Task: estimate the PET-MAD-S 1.6 (machine-learned potential) result for SiGe in I-4m2, no. 119.
Answer: bulk modulus K 77 GPa

Q: What does MACE-MPA-0 (machine-learned potential) give for RbNbO3 in Pm-3m (on the lattice of KNbO3)?
A: The bulk modulus K is 187 GPa.

Task: estimate the PBEsol result for B2 ScAg in Pm-3m.
Answer: bulk modulus K 93 GPa

Q: What does PBE give for ScGaN2 in R-3m, no. 166?
A: The bulk modulus K is 201 GPa.

Task: estimate the PET-OMAD-S (machine-learned potential) result for GeSiS2Se2 in P1 (P1 order with 58% unlike pairs).
Answer: bulk modulus K 21 GPa

Task: estimate the MACE-MPA-0 (machine-learned potential) result for VNb2TaO8 in P2/m.
Answer: bulk modulus K 154 GPa

Task: estimate the MACE-MPA-0 (machine-learned potential) result for L12 Fe3Au.
Answer: bulk modulus K 164 GPa

Task: estimate the MACE-MPA-0 (machine-learned potential) result for GdYH2O4 in Pm, no. 6.
Answer: bulk modulus K 112 GPa

Q: What does PBE give for BeZnS2 in P3m1, no. 156?
A: The bulk modulus K is 78 GPa.

Task: estimate the PET-OMAD-S+D3(BJ) (machine-learned potential) result for Ga2AsSb in P-4m2 (on the lattice of In2AsSb).
Answer: bulk modulus K 20 GPa

Task: estimate the SevenNet-l3i5 (machine-learned potential) result for AuScSSe in R3m, no. 160 (remark: doubtful: it relaxed to a cell whose proportions differ from the given one's by over 8%).
Answer: bulk modulus K 28 GPa

Task: estimate the PBEsol result for PbMg3S2Se2 in Cmmm, no. 65.
Answer: bulk modulus K 66 GPa